DFT results

Compound & Space group & Method & Remark & Highest zone-center phonon [cm-1] \\
\hline
orthorhombic Zr$_2$ScP & Cmcm, No. 63 & DFT (PBEsol) & without LO-TO splitting & 328 \\
MgNi2In & P63/mmc & PET-OMat-S (machine-learned potential) & without LO-TO splitting & 307 \\
tetragonal Ni$_2$PdFe$_2$Mn & P4/mmm, No. 123 & SevenNet-0 (machine-learned potential) & without LO-TO splitting & 298 \\
MoSn5 & I4/mcm & PET-OMat-S (machine-learned potential) & without LO-TO splitting & 221 \\